Relaxed structures from a DFT study of the reaction N-H* + Ni(acac)2 → N-Ni(acac)* + Hacac (first ligand exchange) on β-Si3N4(0001) with 6.0 NH2 and 6.0 NH per nm²

They can include metastable forms and reference structures, such as a clean host or a free molecule. Learned potentials proposed many of the starting structures, and made any amorphous part.

A slab (C5H51N69NiO2Si45, net moment 2 μB), relaxed in r2SCAN+rVV10 with the first 60 atoms held:
173
Lattice="13.1581 0 0 -6.5791 11.3953 0 0 0 27.5" pbc="T T F"
H 10.907 0.976 6
H 6.859 1.361 6
H 1.971 1.461 6
H 4.328 4.775 6
H 0.28 5.159 6
H 8.55 5.26 6
H -2.251 8.573 6
H 6.859 8.958 6
H 1.971 9.058 6
H 4.546 1.866 6.36
H -0.657 2.727 6.36
H 9.269 3.005 6.359
H -2.033 5.664 6.36
H 5.922 6.525 6.36
H 2.689 6.803 6.359
H 4.546 9.463 6.36
H -0.657 10.323 6.36
H -3.89 10.602 6.359
N 8.772 0 7.197
Si 10.487 0.212 7.197
Si 7.731 1.379 7.197
Si 1.52 2.207 7.197
N -0.203 2.392 7.197
N 4.609 2.426 7.197
N 8.752 2.779 7.197
N 2.193 3.798 7.197
Si 3.908 4.011 7.197
Si 1.152 5.177 7.197
Si 8.099 6.006 7.197
N -1.97 6.225 7.197
N 6.376 6.191 7.197
N 2.173 6.577 7.197
N -4.386 7.597 7.197
Si -2.672 7.809 7.197
Si 7.731 8.975 7.197
Si 1.52 9.804 7.197
N -0.203 9.989 7.197
N 4.609 10.023 7.197
N -4.406 10.375 7.197
N 4.386 0 8.649
N 10.985 1.02 8.649
N 1.97 1.372 8.649
N 6.783 1.406 8.649
Si 5.059 1.591 8.649
Si -1.152 2.42 8.649
Si 9.251 3.586 8.649
N -2.193 3.799 8.649
N 4.406 4.818 8.649
N 0.203 5.205 8.649
N 8.549 5.171 8.649
Si -1.52 5.389 8.649
Si 5.427 6.218 8.649
Si 2.672 7.384 8.649
N 4.386 7.597 8.649
N -2.173 8.617 8.649
N 1.97 8.969 8.649
N 6.782 9.003 8.649
Si 5.059 9.188 8.649
Si -1.152 10.017 8.649
Si -3.908 11.183 8.649
N 8.774 0.001 10.123
Si 10.494 0.197 10.101
Si 7.741 1.385 10.092
Si 1.505 2.209 10.105
N -0.222 2.397 10.094
N 4.611 2.41 10.096
N 8.752 2.797 10.099
N 2.192 3.799 10.128
Si 3.911 4 10.101
Si 1.157 5.189 10.101
Si 8.087 6.005 10.103
N -1.964 6.213 10.097
N 6.363 6.185 10.095
N 2.188 6.582 10.089
N -4.386 7.596 10.133
Si -2.665 7.802 10.099
Si 7.739 8.986 10.103
Si 1.51 9.802 10.101
N -0.215 9.992 10.089
N 4.629 10.011 10.097
N -4.397 10.391 10.101
N 6.786 1.405 11.538
Si 5.07 1.58 11.55
Si -1.182 2.418 11.546
Si 2.679 7.397 11.545
N -2.18 8.619 11.543
N 2 8.974 11.532
N 10.98 1.008 11.552
N 1.953 1.385 11.563
Si 9.225 3.597 11.571
N 4.424 4.792 11.558
N 0.21 5.216 11.554
N 8.53 5.18 11.567
Si -1.508 5.392 11.563
Si 5.426 6.201 11.559
N 6.801 9.007 11.561
Si 5.078 9.18 11.56
Si -1.117 9.998 11.585
Si -3.914 11.205 11.561
N 10.943 3.807 11.663
N 4.399 7.588 11.65
N -2.19 11.39 11.691
N -0.187 2.43 12.921
N 4.573 2.454 12.943
N 6.432 6.22 12.947
N 2.183 6.506 12.919
N -0.135 9.987 12.937
N 4.585 10.047 12.948
N -4.421 10.327 12.939
Si 10.485 0.219 13.015
Si 7.723 1.3 12.979
Si 1.496 2.217 13.032
N 8.707 2.708 12.956
Si 3.891 4.027 13.017
Si 1.147 5.152 13.014
Si 8.127 6.018 13.029
N -2 6.281 12.951
Si -2.676 7.851 12.995
Si 7.717 8.963 13.029
Si 1.521 9.775 13.007
N 2.197 3.789 13.162
N -4.373 7.614 13.206
N 2.206 11.371 13.167
H 9.481 2.635 13.62
H -0.532 3.083 13.621
H -2.428 5.651 13.63
H 2.933 6.47 13.608
H 6.079 6.891 13.627
H 4.11 9.425 13.608
H 4.231 1.817 13.654
H -3.816 10.487 13.735
N 10.901 1.133 14.427
N 6.665 1.195 14.405
N 4.331 4.915 14.43
N 0.163 5.067 14.426
N 8.704 5.185 14.429
N -2.104 8.749 14.426
N 2.162 8.944 14.392
N 6.735 8.897 14.444
H 1.291 0.503 14.541
N 1.734 1.415 14.529
H 6.082 2.018 14.528
H 1.865 7.979 14.46
Ni -1.065 10.77 14.454
H 11.875 1.356 14.575
H 8.408 4.228 14.557
H 5.307 5.124 14.581
H -0.506 5.793 14.624
H 6.016 9.591 14.578
H -1.178 8.411 14.681
H 2.656 1.295 14.93
H 7.23 1.063 15.24
H -2.715 8.592 15.223
H 1.88 9.429 15.237
H 10.478 0.774 15.272
H 3.867 4.625 15.279
H 0.607 4.701 15.255
H 8.654 5.712 15.289
H 7.192 8.63 15.303
O 4.136 0.155 15.642
O -0.024 10.143 16.042
C -2.63 11.233 16.86
H -4.759 11.282 16.989
C -0.495 10.006 17.209
H 2.585 1.414 17.342
C 2.679 0.337 17.494
C -1.749 10.467 17.637
H 0.644 8.305 17.794
C 0.4 9.293 18.189
H 1.342 9.84 18.276
H 2.632 0.108 18.556
H -2.029 10.274 18.662
H -0.048 9.191 19.174

A slab (C5H51N69NiO2Si45), relaxed in r2SCAN+rVV10 with the first 60 atoms held:
173
Lattice="13.1581 0 0 -6.5791 11.3953 0 0 0 27.5" pbc="T T F"
H 10.907 0.976 6
H 6.859 1.361 6
H 1.971 1.461 6
H 4.328 4.775 6
H 0.28 5.159 6
H 8.55 5.26 6
H -2.251 8.573 6
H 6.859 8.958 6
H 1.971 9.058 6
H 4.546 1.866 6.36
H -0.657 2.727 6.36
H 9.268 3.005 6.359
H -2.033 5.664 6.36
H 5.922 6.525 6.36
H 2.69 6.803 6.359
H 4.546 9.463 6.36
H -0.657 10.323 6.36
H -3.89 10.602 6.359
N 8.772 0 7.197
Si 10.487 0.212 7.197
Si 7.731 1.378 7.197
Si 1.52 2.207 7.197
N -0.203 2.392 7.197
N 4.609 2.426 7.197
N 8.752 2.779 7.197
N 2.193 3.798 7.197
Si 3.908 4.011 7.197
Si 1.152 5.177 7.197
Si 8.099 6.006 7.197
N -1.97 6.225 7.197
N 6.376 6.19 7.197
N 2.173 6.577 7.197
N -4.386 7.597 7.197
Si -2.672 7.809 7.197
Si 7.731 8.975 7.197
Si 1.52 9.804 7.197
N -0.203 9.989 7.197
N 4.609 10.023 7.197
N -4.406 10.375 7.197
N 4.386 0 8.649
N 10.985 1.02 8.649
N 1.97 1.372 8.649
N 6.782 1.406 8.649
Si 5.059 1.591 8.649
Si -1.152 2.42 8.649
Si 9.251 3.586 8.649
N -2.193 3.798 8.649
N 4.406 4.818 8.649
N 0.203 5.205 8.649
N 8.549 5.171 8.649
Si -1.52 5.39 8.649
Si 5.427 6.218 8.649
Si 2.672 7.384 8.649
N 4.386 7.597 8.649
N -2.173 8.617 8.649
N 1.97 8.969 8.649
N 6.782 9.003 8.649
Si 5.059 9.188 8.649
Si -1.152 10.017 8.649
Si -3.908 11.183 8.649
N 8.769 0.007 10.122
Si 10.491 0.21 10.102
Si 7.738 1.396 10.104
Si 1.508 2.204 10.104
N -0.215 2.402 10.091
N 4.612 2.401 10.101
N 8.752 2.806 10.102
N 2.19 3.795 10.13
Si 3.912 3.993 10.106
Si 1.154 5.183 10.102
Si 8.088 6.007 10.105
N -1.96 6.218 10.096
N 6.363 6.184 10.095
N 2.177 6.582 10.087
N -4.382 7.599 10.137
Si -2.662 7.803 10.108
Si 7.739 8.985 10.091
Si 1.51 9.812 10.088
N -0.22 9.977 10.108
N 4.609 10.02 10.077
N -4.394 10.388 10.104
N 10.975 1.04 11.539
Si -1.163 2.424 11.549
Si 5.406 6.199 11.545
Si 2.677 7.394 11.532
N 1.989 8.975 11.521
N 6.771 8.991 11.519
Si 5.046 9.204 11.547
N 1.963 1.372 11.56
N 6.795 1.407 11.557
Si 5.076 1.567 11.561
Si 9.244 3.613 11.567
N 4.402 4.794 11.561
N 0.213 5.24 11.562
N 8.528 5.193 11.571
Si -1.509 5.403 11.565
N 4.385 7.591 11.617
N -2.178 8.599 11.578
Si -1.13 9.98 11.597
Si -3.914 11.187 11.578
N -2.194 3.816 11.654
N -2.182 11.364 11.699
N -0.146 2.435 12.923
N 4.578 2.438 12.936
N 6.405 6.221 12.933
N -2.051 6.265 12.947
N 2.177 6.539 12.935
N 4.575 10.082 12.895
Si 10.52 0.239 13.018
Si 7.729 1.375 13.021
Si 1.547 2.221 13.018
N 8.741 2.752 12.954
Si 3.91 4 13.039
Si 1.148 5.166 13.019
Si 8.092 6.007 13.04
Si -2.72 7.835 13.038
Si 7.654 8.952 12.977
Si 1.653 9.832 12.971
N -0.071 9.947 12.98
N -4.475 10.321 12.965
N 8.799 0.033 13.156
N 2.198 3.814 13.159
N 8.718 7.616 13.23
H 4.191 1.813 13.641
H 9.51 2.665 13.624
H -0.49 3.099 13.615
H -2.438 5.619 13.633
H 2.925 6.552 13.62
H -3.713 10.242 13.641
H -0.39 10.654 13.647
H 5.928 6.621 13.733
Ni 4.472 8.916 14.32
N 2.469 9.011 14.346
N 10.934 1.153 14.425
N 6.738 1.258 14.433
N 2.116 1.42 14.433
N 0.154 5.105 14.427
N -2.283 8.755 14.431
N 6.475 9.065 14.369
H 11.911 1.396 14.51
N 4.457 4.641 14.535
N 8.631 5.192 14.456
H 1.835 0.476 14.639
H 6.063 1.988 14.608
H 8.398 4.221 14.598
H 5.465 4.707 14.597
H -0.504 5.856 14.578
H 2.096 8.09 14.556
H -1.304 8.965 14.566
H 6.456 10.05 14.641
H 4.073 5.479 14.952
H 6.826 8.559 15.182
H 2.428 9.577 15.196
H 10.62 0.684 15.273
H 7.257 1.029 15.271
H 2.223 1.99 15.258
H 0.636 4.852 15.278
H 8.666 5.722 15.314
H -2.725 8.471 15.294
O 4.459 7.559 15.635
O 3.909 10.352 16.457
H 6.218 5.843 16.661
C 5.003 7.602 16.803
H 4.62 5.56 17.31
C 5.456 6.263 17.325
C 4.726 10.048 17.348
C 5.231 8.734 17.577
H 12.365 0.472 17.655
H 5.855 6.326 18.335
C 5.215 11.155 18.258
H 5.802 8.584 18.484
H 10.938 0.303 18.661
H 5.844 10.802 19.074

A slab (C5H51N69NiO2Si45, net moment 2 μB), relaxed in r2SCAN+rVV10 with the first 60 atoms held:
173
Lattice="13.1581 0 0 -6.5791 11.3953 0 0 0 27.5" pbc="T T F"
H 10.907 0.976 6
H 6.859 1.361 6
H 1.971 1.461 6
H 4.328 4.775 6
H 0.28 5.159 6
H 8.55 5.26 6
H -2.251 8.573 6
H 6.859 8.958 6
H 1.971 9.058 6
H 4.546 1.866 6.36
H -0.657 2.727 6.36
H 9.268 3.005 6.359
H -2.033 5.664 6.36
H 5.922 6.525 6.36
H 2.69 6.803 6.359
H 4.546 9.463 6.36
H -0.657 10.323 6.36
H -3.89 10.602 6.359
N 8.772 0 7.197
Si 10.487 0.212 7.197
Si 7.731 1.378 7.197
Si 1.52 2.207 7.197
N -0.203 2.392 7.197
N 4.609 2.426 7.197
N 8.752 2.779 7.197
N 2.193 3.798 7.197
Si 3.908 4.011 7.197
Si 1.152 5.177 7.197
Si 8.099 6.006 7.197
N -1.97 6.225 7.197
N 6.376 6.19 7.197
N 2.173 6.577 7.197
N -4.386 7.597 7.197
Si -2.672 7.809 7.197
Si 7.731 8.975 7.197
Si 1.52 9.804 7.197
N -0.203 9.989 7.197
N 4.609 10.023 7.197
N -4.406 10.375 7.197
N 4.386 0 8.649
N 10.985 1.02 8.649
N 1.97 1.372 8.649
N 6.782 1.406 8.649
Si 5.059 1.591 8.649
Si -1.152 2.42 8.649
Si 9.251 3.586 8.649
N -2.193 3.798 8.649
N 4.406 4.818 8.649
N 0.203 5.205 8.649
N 8.549 5.171 8.649
Si -1.52 5.39 8.649
Si 5.427 6.218 8.649
Si 2.672 7.384 8.649
N 4.386 7.597 8.649
N -2.173 8.617 8.649
N 1.97 8.969 8.649
N 6.782 9.003 8.649
Si 5.059 9.188 8.649
Si -1.152 10.017 8.649
Si -3.908 11.183 8.649
N 8.771 0.002 10.123
Si 10.494 0.205 10.102
Si 7.74 1.393 10.101
Si 1.507 2.206 10.101
N -0.215 2.402 10.09
N 4.614 2.407 10.095
N 8.753 2.801 10.097
N 2.192 3.797 10.128
Si 3.913 3.997 10.105
Si 1.159 5.185 10.101
Si 8.085 6.008 10.104
N -1.96 6.216 10.095
N 6.358 6.19 10.102
N 2.187 6.586 10.096
N -4.386 7.598 10.134
Si -2.666 7.8 10.104
Si 7.734 8.985 10.099
Si 1.509 9.809 10.092
N -0.219 9.98 10.1
N 4.613 10.012 10.089
N -4.399 10.387 10.098
N 10.966 1.043 11.533
Si 5.076 1.566 11.546
Si -1.166 2.42 11.546
Si 2.676 7.399 11.55
N 1.969 8.972 11.538
N 6.783 8.997 11.543
N 1.957 1.372 11.554
N 6.795 1.408 11.552
Si 9.248 3.606 11.561
N 4.403 4.797 11.563
N 0.217 5.234 11.558
N 8.536 5.185 11.562
Si -1.505 5.397 11.56
Si 5.411 6.201 11.561
N -2.172 8.596 11.568
Si 5.058 9.228 11.585
Si -1.148 9.989 11.572
Si -3.915 11.191 11.563
N -2.192 3.814 11.651
N 4.389 7.602 11.691
N -2.189 11.372 11.663
N -0.147 2.435 12.919
N 4.568 2.422 12.921
N 8.744 2.746 12.948
N 6.424 6.201 12.94
N -2.024 6.259 12.947
N 2.168 6.531 12.943
N 4.576 10.083 12.937
Si 10.511 0.229 13.008
Si 7.726 1.374 13.016
Si 1.544 2.215 13.014
Si 3.91 3.986 13.032
Si 1.146 5.155 13.017
Si 8.115 6.001 13.03
Si -2.697 7.828 13.029
Si 7.698 8.951 12.995
Si 1.593 9.836 12.979
N -0.119 9.985 12.957
N -4.437 10.321 12.95
N 8.786 0.023 13.167
N 2.199 3.806 13.162
N 8.75 7.6 13.208
H 4.176 1.796 13.622
H 9.519 2.646 13.609
H -0.491 3.103 13.608
H -2.428 5.617 13.627
H -3.677 10.263 13.629
H -0.442 10.692 13.62
H 2.89 6.554 13.654
H 5.982 6.643 13.737
N 10.91 1.198 14.394
N 6.727 1.277 14.427
N 2.109 1.405 14.426
N 0.157 5.092 14.431
N 8.664 5.183 14.445
N -2.263 8.744 14.429
N 2.215 8.972 14.404
N 6.633 9.006 14.424
H 11.895 1.423 14.462
N 4.483 4.592 14.53
H 5.495 4.664 14.544
H 1.792 8.057 14.527
Ni 4.367 8.887 14.453
H 1.821 0.46 14.62
H 6.046 2.009 14.577
H 8.422 4.213 14.58
H -0.511 5.833 14.582
H -1.287 8.967 14.556
H 6.464 9.978 14.671
H 4.126 5.45 14.931
H 10.629 0.712 15.239
H 7.076 8.562 15.225
H 2.048 9.527 15.239
H 7.249 1.088 15.273
H 2.202 1.97 15.257
H 0.641 4.834 15.279
H 8.671 5.712 15.304
H -2.693 8.437 15.29
O 4.406 7.304 15.64
O 4.377 10.098 16.047
C 4.826 7.304 16.841
H 5.931 5.484 16.932
C 4.777 9.764 17.201
H 4.238 5.3 17.309
C 5.096 5.957 17.456
C 5.054 8.452 17.613
H 12.185 0.253 17.753
C 4.943 10.894 18.183
H 3.975 11.377 18.336
H 5.334 6.029 18.515
H 5.403 8.31 18.626
H 5.335 10.566 19.142

A slab (C5H51N69NiO2Si45, net moment 2 μB), relaxed in r2SCAN+rVV10 with the first 60 atoms held:
173
Lattice="13.1581 0 0 -6.5791 11.3953 0 0 0 27.5" pbc="T T F"
H 10.907 0.976 6
H 6.859 1.361 6
H 1.971 1.461 6
H 4.328 4.775 6
H 0.28 5.159 6
H 8.55 5.26 6
H -2.251 8.573 6
H 6.859 8.958 6
H 1.971 9.058 6
H 4.546 1.866 6.36
H -0.657 2.727 6.36
H 9.268 3.005 6.359
H -2.033 5.664 6.36
H 5.922 6.525 6.36
H 2.69 6.803 6.359
H 4.546 9.463 6.36
H -0.657 10.323 6.36
H -3.89 10.602 6.359
N 8.772 0 7.197
Si 10.487 0.212 7.197
Si 7.731 1.378 7.197
Si 1.52 2.207 7.197
N -0.203 2.392 7.197
N 4.609 2.426 7.197
N 8.752 2.779 7.197
N 2.193 3.798 7.197
Si 3.908 4.011 7.197
Si 1.152 5.177 7.197
Si 8.099 6.006 7.197
N -1.97 6.225 7.197
N 6.376 6.19 7.197
N 2.173 6.577 7.197
N -4.386 7.597 7.197
Si -2.672 7.809 7.197
Si 7.731 8.975 7.197
Si 1.52 9.804 7.197
N -0.203 9.989 7.197
N 4.609 10.023 7.197
N -4.406 10.375 7.197
N 4.386 0 8.649
N 10.985 1.02 8.649
N 1.97 1.372 8.649
N 6.782 1.406 8.649
Si 5.059 1.591 8.649
Si -1.152 2.42 8.649
Si 9.251 3.586 8.649
N -2.193 3.798 8.649
N 4.406 4.818 8.649
N 0.203 5.205 8.649
N 8.549 5.171 8.649
Si -1.52 5.39 8.649
Si 5.427 6.218 8.649
Si 2.672 7.384 8.649
N 4.386 7.597 8.649
N -2.173 8.617 8.649
N 1.97 8.969 8.649
N 6.782 9.003 8.649
Si 5.059 9.188 8.649
Si -1.152 10.017 8.649
Si -3.908 11.183 8.649
N 8.769 -0.001 10.149
Si 10.489 0.2 10.096
Si 7.736 1.392 10.108
Si 1.506 2.21 10.102
N -0.218 2.395 10.093
N 4.627 2.414 10.097
N 8.755 2.793 10.094
N 2.195 3.8 10.131
Si 3.917 3.998 10.103
Si 1.159 5.19 10.102
Si 8.085 6.004 10.104
N -1.962 6.212 10.094
N 6.359 6.19 10.096
N 2.178 6.597 10.097
N -4.385 7.593 10.13
Si -2.665 7.796 10.102
Si 7.74 8.983 10.101
Si 1.504 9.803 10.106
N -0.22 9.987 10.092
N 4.616 10.01 10.096
N -4.4 10.388 10.094
N 10.976 1.014 11.533
Si -1.17 10.009 11.548
N 4.38 0.002 11.643
N 1.949 1.377 11.555
N 6.803 1.406 11.57
Si 5.079 1.585 11.56
Si -1.166 2.412 11.552
Si 9.243 3.596 11.559
N 10.961 3.8 11.648
N 4.41 4.803 11.556
N 0.212 5.214 11.554
N 8.527 5.171 11.559
Si -1.507 5.385 11.556
Si 5.416 6.208 11.558
Si 2.667 7.406 11.559
N -2.172 8.601 11.556
N 1.957 8.986 11.566
N 6.8 9.005 11.556
Si 5.082 9.185 11.553
Si -3.917 11.2 11.554
N 4.387 7.601 11.658
N -0.163 2.41 12.931
N 4.549 2.455 12.93
N 8.757 2.707 12.935
N 6.422 6.216 12.941
N -2.017 6.253 12.936
N 2.182 6.499 12.921
N -0.162 10.036 12.919
N 4.599 10.082 12.923
N -4.411 10.325 12.938
Si 10.531 0.267 13.025
Si 1.529 2.202 13.021
Si 3.888 4.026 13.015
Si 1.138 5.15 13.016
Si 8.118 6.004 13.022
Si -2.681 7.827 13.021
Si 7.724 8.961 13.023
Si 7.712 1.362 13.054
Si 1.516 9.786 13.051
N 2.186 3.791 13.186
N -4.387 7.596 13.189
N 2.218 11.38 13.316
H 4.14 1.821 13.615
H 9.509 2.666 13.625
H -0.528 3.038 13.644
H -2.429 5.619 13.621
H 2.923 6.468 13.621
H 6.072 6.882 13.627
H -3.66 10.294 13.627
H -0.52 10.676 13.626
H 4.453 9.489 13.731
N 6.686 1.324 14.422
N 2.09 1.373 14.432
N 4.337 4.923 14.431
N 0.144 5.102 14.429
N 8.678 5.169 14.426
H 1.476 7.934 14.406
N -2.231 8.725 14.429
N 6.738 8.892 14.449
N 10.838 1.115 14.461
H 6.007 2.062 14.527
N 1.772 8.899 14.492
H 1.758 0.429 14.571
H 8.376 4.216 14.569
H 5.326 5.094 14.555
H -0.524 5.846 14.561
H -1.248 8.907 14.579
H 11.783 1.345 14.733
H 6.18 9.692 14.711
H 2.686 8.917 14.921
H 7.04 0.98 15.306
H 2.011 1.915 15.281
H 3.925 4.558 15.28
H 0.639 4.89 15.284
H 8.652 5.701 15.283
H -2.674 8.403 15.279
H 7.236 8.541 15.256
Ni 9.613 0.187 15.496
O 3.887 10.006 16.28
O 8.113 0.067 16.685
H 4.419 7.479 16.744
C 3.417 9.289 17.226
H -0.808 10.477 17.438
C 1.304 10.541 17.531
C 4.27 8.117 17.62
H 5.257 8.475 17.922
C 2.188 9.503 17.853
C -0.037 10.612 18.201
H 3.833 7.534 18.427
H 6.398 0.211 18.627
H 1.88 8.799 18.613
H -0.162 9.858 18.975
